Calculated properties

(101) surface of α-cristobalite SiO2 with 4.9 Q³ silanols/nm², band of the Si-O stretch of O bonded to Hf and Si (mixed with the symmetric Hf-O stretch of O bonded to Hf and Si; the higher in wavenumber of 2 such; one mode per cell) at the reacting site after the step Hf-O-H* + SiH3(NiPr2) → Hf-O-SiH3* + HNiPr2 (earlier: HfCl4 binds at O-H and loses Cl as HCl, then H2O replaces the grafted group's Cl with OH, releasing HCl (three times)), 1.6 nm² surface cell; GGA-PBEsol (remark: not checked against measurements; the product may have lower forms); infrared intensity I⊥ (per cell, field perpendicular to the surface plane) 0.5 km/mol
H/Si(100)-(2×1) at 1 ML coverage (one H on each dimerized Si), band of the bend of SiH bonded to three Si (8 modes per cell) at the reacting site after the step Si-H* + Hf(MeCp)2Me(OMe) → Si-Hf(MeCp)2(OMe)* + CH4, 1.2 nm² surface cell; r2SCAN+rVV10 (remark: not checked against measurements; the product may have lower forms); infrared intensity I⊥ (per cell, field perpendicular to the surface plane) 1.5 km/mol
NH2/NH-terminated β-Si3N4(0001) (6.0 NH2 nm⁻², 6.0 NH nm⁻²), band of the C-C stretch of CH bonded to two C and Hf (mixed with the bend of CH bonded to two C and Hf; the 2nd highest in wavenumber of 3 such; 6 modes per cell) at the reacting site after the step N-H* + Hf(MeCp)2Me(OMe) → N-Hf(MeCp)2(OMe)* + CH4, 1.5 nm² surface cell; GGA-PBEsol (remark: not checked against measurements; the product may have lower forms; rough, from few k-points); in-plane infrared intensity Ix + Iy per cell 25 km/mol
a-InGaZnO4 surface at a coverage of 6.9 OH/nm², band of the O-H stretch of weakly hydrogen-bonded OH bonded to Ga (one mode per cell) at the reacting site before the step O-H* + TiCl4 → O-TiCl3* + HCl, 1.2 nm² surface cell; GGA-PBEsol (remark: not checked against measurements; one small patch, and a learned potential made the glass); infrared intensity I⊥ (per cell, field perpendicular to the surface plane) 0.0 km/mol